Calculated properties

With r²SCAN+U, we obtain for Mg3Ni3MnO8 (R-3m) a CBM effective mass of 1.10 m₀.
With r2SCAN, we obtain for As1 Cu3 Se4 (P-43m, #215) an electric field gradient asymmetry η at the selenium nucleus of 0.00.
Calculations on Br8 Mg2 Na1 Rb3 (P-3m1, #164) with r²SCAN+rVV10 yield an energy spacing of the two uppermost valence bands of 0.01 eV.
With r²SCAN+rVV10, we obtain for Au1 Sb1 Y1 (P3m1, #156) an average QTAIM charge of Y of 1.77 e, an average QTAIM charge of Au of -1.23 e and an average QTAIM charge of Sb of -0.53 e.
Calculations on Ba3 Lu2 O5 Se1 (P4/mmm, #123) with r2SCAN yield an energy spacing of the two uppermost valence bands of 0.00 eV.
Calculations on Eu1 O8 Se2 V1 (P-1, #2) with r2SCAN yield an effective density of states in the valence band at 300 K of 3.1e+20 cm^-3, an energy separation to the next valence band of the same spin of 0.01 eV and a separation of the valence-band edges of the two spin channels of 0.17 eV.
Calculations on Cu2Cr3SnS8 (R-3m) with r2SCAN yield a Cu 3d orbital occupancy per atom of 9.6, a band center ε_3d − EF of occupied Cu states of -1.96 eV, a Cr 3d orbital occupancy per atom of 4.7, a band center ε_3d − EF of occupied Cr states of -2.18 eV, a Sn 5s orbital occupancy per atom of 1.2 and a band center ε_5s − EF of occupied Sn states of -8.14 eV.
With r2SCAN, we obtain for Sr2Ni4GaGe3 (P-4m2) an optical absorption per unit volume of a small spherical particle in water between 400 and 700 nm of 30 μm²/μm³ and an optical absorption per unit volume of a small spherical particle in water between 700 and 1350 nm of 5.7 μm²/μm³.